Computed values

formula & symmetry & system & theory & remark & result \\
\hline
Cu₂TiSe₂Te & No. 44 & - & HSE06 & - & average volume per atom 23.7 Å^3/atom \\
MnCo₂Pb & No. 225 & uniaxial strain ∥ [001]: +1.5% & PBEsol+DMFT & - & largest long-lived d-shell local moment in the paramagnetic state 3.589 μB; largest instantaneous d-shell magnetic moment 3.731 μB \\
CsBe₄P₃ & No. 123 & - & MACE-MPA-0 (machine-learned potential) & - & bulk modulus 59 GPa \\
Ru₂CuAl & No. 123 & - & LDA & doubtful & average vF 4.003 10⁵ m/s \\
CH₆BF₄N₃ & No. 160 & at p = 1 GPa & HSE06+D3 & doubtful & mh* (harmonic average over directions) 3.397 m_e \\
hexagonal FeGe & P6/mmm & - & r2SCAN & - & electronic density of states near the Fermi level (within about 0.2 eV) 0.522 states/eV per atom; spin polarisation of the electronic states near the Fermi level 2.56 %; Hill-averaged shear modulus GH 69.11 GPa; Hill-averaged Young's modulus 172.2 GPa; second-order elastic constant C11 239.6 GPa; second-order elastic constant C12 86.94 GPa \\
Cr₂NiAu & No. 123 & uniaxial strain ∥ [110]: +1.2% & PBEsol & - & mean ε_trans -0.235 % \\
Pu₂Au₂In & No. 127 & - & PBEsol & not the ground state & crystallographic density Dx 14.08 g cm⁻³; mean nearest-neighbour (NN) spacing 2.907 Å; a-axis length 7.724 Å; unit-cell parameter c 3.941 Å; mean distance d_avg of the 9 nearest atoms from the Au site 3.002 Å \\